Within r2SCAN, Os₅Si₄ in R3̄m, no. 166 is found to have a bulk modulus of 274 GPa.